Computed values

| Compound | Space group | Method | Magnetic moment [μB/atom] |
|---|---|---|---|
| 1T-NiTe2 | P-3m1 | optB86b-vdW | 0.00 |
| Ga2Sb2Te5 | P-3m1 | rev-vdW-DF2 | 0.00 |
| CsCu3Te3 | Pm-3n | r²SCAN | 0.00 |
| Ba4Ti6Si4O25 | C2/m | r2SCAN+U | 0.05 |
| Au2SnF8 | C2/m | r²SCAN | 0.00 |
| Al5As3S3 | Pmm2 | HSE06+D3 | 0.00 |
| Cu3Te2Se | Imm2 | r2SCAN+rVV10 | 0.00 |
| ScInS2 | R-3m | HSE06 | 0.00 |